## Cu2SeSO8 [Amm2]
DFT-PBE results
energy of formation: -0.8 eV/atom

## monoclinic Pd3Pt2NiSi2Ge [#6]
revTPSS results
remark: doubtful: it includes the strain energy of another functional's geometry
energy of formation: -0.7 eV/atom

## orthorhombic In4AlB3Sb4As4 [#44]
PBE+D3(BJ) results
energy of formation: 0.2 eV/atom

## VMoNi4 [C2/m]
DFT (LDA) results
remark: doubtful: it includes the strain energy of another functional's geometry
energy of formation: -0.2 eV/atom

## β-Ga2O3
PW91 results
remark: doubtful: it includes the strain energy of another functional's geometry
energy of formation: -1.8 eV/atom
observed: formation enthalpy = -1089.1 kJ/mol (monoclinic, 298 K)

## tetragonal CsTiICl2 [#123]
SevenNet-l3i5 (machine-learned potential) results
energy of formation: -1.4 eV/atom

## In3Ga3As5P [Cm]
DFT-r2SCAN results
remark: doubtful: it includes the strain energy of another functional's geometry
energy of formation: -0.4 eV/atom

## Ga2AsBi [P3m1]
PET-OMat-S (machine-learned potential) results
energy of formation: -0.1 eV/atom

## hexagonal Ca3Ag3Sb2As [#189]
PET-OMAD-S+D3(BJ) (machine-learned potential) results
energy of formation: -0.8 eV/atom

## TiW2CN2 [P-6m2]
PET-MAD-S 1.6 (machine-learned potential) results
energy of formation: -0.9 eV/atom

## orthorhombic AgTaS3 [#62]
DFT-PBEsol results
energy of formation: -0.7 eV/atom

## Heusler LuCu2In [Fm-3m]
DFT-PBE results
energy of formation: -0.3 eV/atom